Calculated properties

Task: estimate the r2SCAN result for Ni₆PdPt₅ (space group No. 71).
Answer: site moments (Pd) 0.33 μB

Task: estimate the r2SCAN result for Ti₂CuBi₃ (space group No. 115).
Answer: log moment slope with log volume 3.32 and hydrostatic bulk modulus 84.8 GPa

Task: estimate the r2SCAN+rVV10 result for NaCuMnTe₂ (space group No. 156).
Answer: net magnetic moment 0.00 μB per atom

Q: What does r2SCAN+rVV10 give for Tl₂PaI₂Cl₄ (space group No. 12)?
A: The electron mass (at 28° from the normal to the ab plane) is 11 m_e and the electron mass (along b) is 24 m_e.